Simulation summary

[r2SCAN meta-GGA] tetraberyllium boride [P4/nmm, no. 129], zinc dopant on a beryllium site (ZnBe) (11-fold site), dopant: Zn, 12.5%: unit cell dimension a = 3.416 angstrom, unit cell dimension c = 7.308 angstrom, average bond length at the dopant site (11 nearest neighbors) = 2.300 angstrom, relative change in mean atomic volume = 8.554 %
[DFT (PBEsol)] Ba2ThAg2Se5 [C2/m, no. 12], lanthanum dopant on a barium site (LaBa), 1 of 6 replaced: energy of substitution = 0.5 eV
[HSE06 hybrid DFT] IrPtGe4, thin film exposing the (110) face, t ≈ 8 Å, outermost Ir atoms replaced with Pd: calculated bandgap energy = 0.0 eV
[r2SCAN meta-GGA] SrY2Ag2Al7 [R-3m, no. 166], cadmium dopant on an aluminum site (CdAl) (7-fold site), 1 of 28 replaced: mean density of states in a window of roughly ±0.4 eV centred on EF = 0.384 states/eV per atom
[r2SCAN+rVV10] SrIrRhO6 [P312, no. 149], neutral hydrogen interstitial defect (H_{i}), supercell size: 27 atoms: mean density of states in a window of roughly ±0.4 eV centred on EF = 0.389 states/eV per atom, degree of spin polarisation around EF = 8.20 %, net μ_spin per cell = 7.038 Bohr magnetons, highest spin moment of any atom = 0.990 Bohr magnetons
[DFT-LDA] NaCN4H3O [Pmma, no. 51], ultrathin sheet, 1-layer-thick film: electron affinity χ = 2.0 eV
[r2SCAN meta-GGA] ordered Ba0.75Sr0.25PtTe [C2/m, no. 12]: calculated bandgap energy = 0.0 eV
[DFT (PBEsol)] MnNi3 [P63/mmc], (0001) surface, 8.1 Å film: net magnetic moment μ = 1.3 μB/atom
[HSE06 hybrid DFT] Ta7VC8 [P-1, no. 2]: mean density of states in a window of roughly ±0.4 eV centred on EF = 0.285 states/eV per atom
[AM05] ordered Ga0.5Al0.5As0.125Sb0.875 [Cm, no. 8], magnesium dopant on an aluminum site (MgAl) (site 4 of 4), 1 of 12 replaced (remark: doubtful: it includes the strain energy of another functional's geometry): energy of substitution = 0.2 eV
[LAK] CsCl-type RuSi [Pm-3m], As substituting for Ru, 1 in 16 (remark: doubtful: it includes the strain energy of another functional's geometry): energy of substitution = 5.7 eV
[BEEF-vdW] ordered HfTaSe3.5Te0.5 [Pm, no. 6], chlorine dopant on a selenium site (ClSe) (site 5 of 7), 1 of 14 replaced: energy of substitution = -0.5 eV